First-principles data

C1 Se2 Ta2 in R-3m by r2SCAN+rVV10 => layer thickness between outermost nuclei 5.84 Å, layer strain when freed 0.0 %, layer spacing in the crystal 9.12 Å, shortest contact between layers 3.80 Å